Task: estimate the r²SCAN+rVV10 result for Th3IrTe2 (No. 12).
Answer: shear modulus 36 GPa and Young's modulus 91 GPa

Task: estimate the DFT-r2SCAN result for PrRhGe3 (No. 107).
Answer: shear modulus 49 GPa and Young's modulus 127 GPa

Q: What does DFT-r2SCAN give for Hg2ZnO3 (No. 36)?
A: The shear modulus is 9 GPa and the Young's modulus is 26 GPa.

Task: estimate the r²SCAN+U result for Ba3Y2Cu2PtO10 (No. 12).
Answer: shear modulus 56 GPa and Young's modulus 144 GPa

Task: estimate the r²SCAN+U result for Rb4CuSi2O7 (No. 2).
Answer: shear modulus 17 GPa and Young's modulus 45 GPa

Task: estimate the DFT-r2SCAN result for Sr8Sc4Ga4O19 (No. 8).
Answer: shear modulus 61.9 GPa and Young's modulus 157 GPa

Q: What does DFT-r2SCAN give for Ti5Al2C3 (No. 166)?
A: The shear modulus is 132 GPa and the Young's modulus is 309 GPa.

Task: estimate the DFT-r2SCAN result for Mn2CoAl (F-43m).
Answer: shear modulus 93 GPa and Young's modulus 215 GPa

Task: estimate the DFT-r2SCAN result for CdSiN2 (No. 33).
Answer: shear modulus 97 GPa and Young's modulus 248 GPa

Task: estimate the r²SCAN+rVV10 result for Ba2SmSbO6 (Fm-3m).
Answer: shear modulus 80 GPa and Young's modulus 203 GPa

Q: What does r²SCAN+rVV10 give for Ta8Os (No. 148)?
A: The shear modulus is 75 GPa and the Young's modulus is 201 GPa.

Task: estimate the r²SCAN+rVV10 result for Zr8C4N3 (No. 12).
Answer: shear modulus 156 GPa and Young's modulus 381 GPa